Computed values

Tutton salt K₂Mg(SeO₄)₂·6H₂O was studied in DFT-r2SCAN, where its unsigned quadrupole coupling constant (QCC) of Mg equals 5.61 MHz, its maximum magnesium nuclear quadrupole resonance (NQR) frequency equals 1.67 MHz, its selenium electric field gradient (Vzz) equals -1.70 ×10²¹ V/m² and its (Vxx − Vyy)/Vzz at the Se site equals 0.63.

HfMnFe4 in F-43m was studied in DFT-r2SCAN, where its C_abs/V of a small sphere in water (400–700 nm) equals 14 μm²/μm³ and its C_abs/V of a small sphere in water (700–1350 nm) equals 4.2 μm²/μm³.

Sc₂IrPd₃Ge₄ in #115 was studied in DFT-r2SCAN, where its V/N equals 17.2 A^3/atom.

Within DFT-HSE06, KCdAu₃(CN)₆ in #149 is found to have a computed direct band gap of 2.97 eV, a computed band-gap energy (incl. SOC) of 2.67 eV and a computed lowest direct bandgap including spin-orbit interaction of 2.67 eV.

Within DFT-HSE06, C3H4N6O2 in P21/c is found to have a computed bandgap energy of 4.59 eV.

Within r2SCAN+rVV10, Ca4PAt5 in C2/m is found to have a nearest-neighbour bond length d(Ca–P) of 2.85 angstrom and a nearest-neighbour bond length d(Ca–At) of 3.18 angstrom.

CaMg₂Cu in #63 was studied in DFT-r2SCAN, where its nearest-neighbour bond length d(Mg–Cu) equals 2.76 angstrom and its nearest-neighbour bond length d(Ca–Cu) equals 3.02 angstrom.

Within r2SCAN+rVV10, Cs4RbTlBi2 in P-6m2 is found to have a nearest-neighbour bond length d(Rb–Bi) of 3.59 angstrom, a nearest-neighbour bond length d(Tl–Bi) of 3.59 angstrom and a first-neighbor distance r(Cs–Cs) of 3.94 angstrom.

Rb3Bi2NpTe6 in C2/m was studied in r2SCAN+rVV10, where its computed bandgap energy equals 1.44 eV.

Within DFT-r2SCAN, La₂Au₃In in #69 is found to have a DOS at the Fermi level (SOC included) of 0.67 per eV per atom.

Within DFT-r2SCAN, Mn₃Ni₂Si in #227 is found to have a D(EF) of 0.53 per eV per atom.

Within DFT-r2SCAN, Fe₅Rh₄Ir in #123 is found to have an unscreened Drude plasma energy of 5.38 eV, a smallest principal Drude plasma energy ħω_p of 5.06 eV, a lowest-energy plasmon of 19.20 eV, a percentage of solar radiation absorbed by an opaque slab of 42 %, a T_vis of a 10 nm film of 17 % and a hyperbolic bandwidth of 0.00 eV.

Within DFT-r2SCAN, Gd₂Te₄SO₁₄ in #2 is found to have a hole effective mass mh* at 6° from [100] of 3.0 m₀, a hole effective mass mh* at 11° from [010] of 11 m₀ and a hole effective mass mh* at 11° from the (001) normal of 16 m₀.

Within r2SCAN+rVV10, Ba₂CuAs₂ in #12 is found to have a L* of 69, a colour parameter a* of 0.00, a b* coordinate in CIELAB colour space of 0.00 and a CIELAB chroma C* of 0.00.

Na₂InTiS₄ in #10 was studied in DFT-HSE06, where its maximum absolute site-projected moment within Ti spheres equals 0.82 μB.

Within r2SCAN+rVV10, CrSbS₄ in #12 is found to have an elastic tensor component C46 of -6.2 GPa.